Calculations on the band of the Si-H stretch of SiH bonded to three Si (4 modes per cell) at the reacting site after the step Si-H* + MoO2Cl2 → Si-MoO2Cl* + HCl on Si(110), with one H on each top Si atom (1.3 nm² cell) with r2SCAN+rVV10 (remark: the product may have lower forms) yield a mean length of the stretching bonds of 1.490 Å and a Cartesian force constant between the bond's two atoms (along the bond) of 16.2 eV/Å².
Calculations on the band of the O-H stretch of hydrogen-bonded OH bonded to Si (the higher in wavenumber of 2 such; 7 modes per cell) on α-quartz SiO2(0001) with 9.7 geminal silanols per nm² (1.4 nm² cell) with rev-vdW-DF2 yield a mean length of the stretching bonds of 0.988 Å.